First-principles data

Q: What does r²SCAN give for Mg at the Σ5 (001) twist grain boundary in fcc Rh (substituted for the most compressed Rh atom, one solute atom per 0.72 nm² of grain boundary) (remark: this method missed its lab check)?
A: The segregation energy from substitutional solution in bulk rhodium (negative when the solute is bound) is 0.00 eV.